crystal & space group & case & functional & remark & result \\
\hline
amorphous SiOCN containing 11 atomic percent hydrogen (modeled as Si$_{40}$O$_{40}$N$_{18}$C$_{10}$H$_{14}$) & - & reaction Si-N + H2 → Si-H + H-N of one molecule with one Si-N bond, at a single typical bond 1.73 Å long, where the attacked Si has 2 Si–O, 1 Si–N and 1 Si–C bonds and the leaving N has 3 N–Si bonds, the reacting one at 116° and 118° to the others & transition-state theory on r2SCAN+rVV10 & not checked against measurements; the glass is a bond-switching model; the attacked bond doesn't fully break; no tunnelling or back reaction & log₁₀ A (pre-exponential factor A in s⁻¹, with zero-point correction, 900 °C) 8.8 \\
saddle point for the gas-phase Nb(CH$_{3}$O)$_{5}$ + Si$_{2}$H$_{6}$ → Nb(CH$_{3}$O)$_{4}$(SiH$_{3}$) + SiH$_{3}$OCH$_{3}$ silylation reaction & - & singlet pathway & ωB97X-D3(BJ) & - & Nb-O distance (breaking bond) 2.17 angstrom; MBO of the breaking Nb–O bond 0.36; interatomic distance of the Si–Si bond undergoing cleavage 2.51 angstrom; breaking-bond Si-Si bond order (Mayer) 0.71; forming Nb–Si bond length 2.90 angstrom; forming-bond Nb-Si Mayer BO 0.38 \\
gas-phase reaction InMe2Br → InMeBr + Me & - & - & a collision-limit estimate on r2SCAN-D4//PBE0-D3(BJ) & not checked against measurements & log₁₀ of the upper-bound high-pressure-limit rate coefficient in s⁻¹ at 200 °C -7.3; log₁₀ of the upper-bound high-pressure-limit rate coefficient in s⁻¹ at 300 °C -2.8; log₁₀ of the upper-bound high-pressure-limit rate coefficient in s⁻¹ at 400 °C 0.3 \\
clean (001) surface of C54-TiSi$_{2}$ & - & reaction Mo(NMe2)4 → C8H23MoN4* + H* (by C-H scission; Mo(NMe2)4 = tetrakis(dimethylamido)molybdenum), slab cell with a surface area of 1.57 nm² & r2SCAN+rVV10 & not checked against measurements; other bonds change too; the slab has a lower form & reaction energy from the separated reactants to the adsorbed products -4.02 eV \\
the reaction SiH2I* → SiHI* + H* on Ni/Si-terminated NiSi(010) (axes b < a < c) & - & - & harmonic transition-state theory on r2SCAN+rVV10//rev-vdW-DF2 & the same calculation in rev-vdW-DF2 missed its lab check on barriers; the barrier may be too low, as DFT didn't follow the whole path & log10 of the rate constant of the forward reaction in s⁻¹ at 200 °C 10.4; log10 of the rate constant of the forward reaction in s⁻¹ at 300 °C 10.8; log10 of the rate constant of the forward reaction in s⁻¹ at 400 °C 11.1; log10 of the backward rate constant in site⁻¹ s⁻¹ at 300 °C and unit coverages 3.5 \\
wurtzite AlN & P63mc & C on N's site, charge 0, spin 1/2, about Cs symmetry, nucleus: Al with 4 N at 1.89 to 1.92 Å, 4.79 Å from the atom with the most spin & HSE06 & the isotropic part lacks core polarization & principal ²⁷Al hyperfine coupling of smallest magnitude 3.88 MHz; aluminum-27 A-tensor principal value ranked second by magnitude 4.05 MHz; largest-magnitude principal component of A(²⁷Al) 8.30 MHz \\
the second transition state in the aqueous oxidation of the Si-Si bond of Si(OH)F2-SiH3 (a cluster model of silicon) by peracetic acid & - & 3 further explicit waters, etchant at 1 mol/L, multistep oxidation; at this point: Si-O forms, Si-Si breaks and O-O breaks & B3LYP-D4/C-PCM & - & length of the Si–Si bond to the leaving group 2.427 angstrom; imaginary frequency magnitude 452 cm⁻¹ \\
hydroxylated α-cristobalite SiO$_{2}$(101) (single silanols, 4.9 OH/nm²) & - & Ru atom (in HRu; bonded to H, and to 3 O of the surface) of the adsorbed product of the step O-Ru(C5H5)* + H2 → O-RuH* + CpH (earlier: RuCp2 binds at O-H and loses Cp as CpH), adsorbed at an areal density of 0.61/nm² & r2SCAN ΔSCF on r2SCAN+rVV10 geometries & not checked against measurements; the product may have lower forms; about the mean of a spin-split line; less sure for a transition metal in a compound & core-level Ru 3d5/2 binding-energy shift (relative to Ru bonded to 10 C in gaseous RuCp2) 0.66 eV; initial-state part of the Ru 3d5/2 shift (relative to Ru bonded to 10 C in gaseous RuCp2) 0.28 eV; final-state (screening) part of the Ru 3d5/2 shift (relative to Ru bonded to 10 C in gaseous RuCp2) 0.38 eV \\